Computed values

PBEsol on HSE06 geometries run on rutile SnO₂ [P4₂/mnm, tetragonal], Hᵢ–Zn_{Sn} center, charge 0, spin 1/2, about C1 symmetry, nucleus: Sn with 6 O at 1.99 to 2.16 Å, 2.16 Å from the atom with the most spin (remark: the isotropic part lacks core polarization) finished: isotropic ¹¹⁹Sn hyperfine coupling a = 168 MHz, axial ¹¹⁹Sn hyperfine coupling b (A∥ = a + 2b) = 4.54 MHz